{"formula": "gaseous W(CO)4(NMe3)", "case": "name: tetracarbonyl(trimethylamine)tungsten", "xc": "ωB97X-D3(BJ)", "largest C-W-N angle [degrees]": 158}